Simulation summary

## W (110), bare, Hf(NO3)4 adsorbed on a full inhibitor layer of aniline (bound by aniline → C6H6N* + ½ H2; 2.0 per nm²), less one molecule per cell,, 1.48 nm² supercell
rev-vdW-DF2//r²SCAN+rVV10 results
remark: not checked against measurements; the adsorbed precursor is ionized, so this holds only at about one per cell
molecular adsorption energy (negative if bound): -0.78 eV

## a-SiO2 slab with 4.1 surface OH per nm², tetrakis(dimethylamido)hafnium adsorbed on a full inhibitor layer of (3-aminopropyl)triethoxysilane (bound by APTES + H* → SiC7H18NO2* + C2H6O; 1.4 per nm²), 1.45 nm² supercell
r²SCAN+rVV10 results
remark: not checked against measurements; one patch of a glass that a learned potential made; the slab has a lower form
molecular adsorption energy (negative if bound): -0.75 eV

## amorphous Si2N2O slab bearing NH2 (1.7 nm⁻²), OH (3.4 nm⁻²) and NH (3.4 nm⁻²), MoCl5 adsorbed on a full inhibitor layer of (dimethylamino)trimethylsilane (bound by SiMe3(NMe2) + H* → SiC3H9* + C2H7N; 2.5 per nm²), 1.18 nm² supercell
optB88-vdW//r²SCAN+rVV10 results
remark: not checked against measurements; one patch of a glass that a learned potential made; the slab has a lower form
molecular adsorption energy (negative if bound): -0.75 eV

## Cu (111), bare, SiH2I2 adsorbed on a full inhibitor layer of aniline (bound by aniline → C6H6N* + ½ H2; 5.4 per nm²), less one molecule per cell,, 1.48 nm² supercell
optB88-vdW//r²SCAN+rVV10 results
remark: not checked against measurements
molecular adsorption energy (negative if bound): -0.52 eV

## bare Ru(0001), MoO2Cl2 adsorbed on a full inhibitor layer of butanal (bound by butanal → C4H7O* + ½ H2; 3.8 per nm²), less one molecule per cell,, 1.57 nm² cell
optB88-vdW//r²SCAN+rVV10 results
remark: not checked against measurements
molecular adsorption energy (negative if bound): -2.78 eV

## a-Al2O3 slab with 7.2 surface OH per nm², H2 adsorbed on a full inhibitor layer of benzenethiol (bound by PhSH + OH* → C6H5S* + H2O; 2.7 per nm²), 1.11 nm² supercell
r²SCAN+rVV10 results
remark: this method missed its lab check on layers' densities and losses; includes a surface proton's move; one patch of a glass that a learned potential made; the reference surface relaxed to a lower form; the slab has a lower form
molecular adsorption energy (negative if bound): -0.05 eV

## hydroxylated monoclinic ZrO2(-111), with 4.5 bridging OH per nm², tricarbonyl(trimethylenemethane)ruthenium adsorbed on a full inhibitor layer of butanal (bound by butanal + H* → C4H9O*; 3.0 per nm²), 1.33 nm² cell
rev-vdW-DF2//r²SCAN+rVV10 results
remark: not checked against measurements
molecular adsorption energy (negative if bound): -0.47 eV

## a-HfO2 slab with 6.7 surface OH per nm², tetrakis(tert-butoxo)hafnium adsorbed on a full inhibitor layer of acetic acid (bound by AcOH + OH* → C2H3O2* + H2O; 6.7 per nm²), less one molecule per cell,, 1.19 nm² supercell
r²SCAN+rVV10 results
remark: not checked against measurements; crowded by its periodic images; includes a rearrangement of the surface; one patch of a glass that a learned potential made
molecular adsorption energy (negative if bound): -1.21 eV